orthorhombic Pb4MnS5 (No. 59) was studied in r2SCAN, where its net magnetic moment μ equals 0.00 μB per atom. Within r2SCAN+U, MnTaO2F4 (P1) is found to have a mass density of 5.10 g/cm3.